{"formula": "Hf2ZrTiSi4", "sg": "Pm", "xc": "revPBE", "remark": "doubtful: it includes the strain energy of another functional's geometry", "formation energy [eV per atom]": -0.8}
{"formula": "AlFe3O6", "sg": "R3", "case": "uniaxial [0001] strain of +0.8%", "xc": "SevenNet-l3i5 (machine-learned potential)", "energy relative to the unstrained cell [meV/atom]": 0.479, "uniaxial stress, positive in tension [GPa]": 1.899}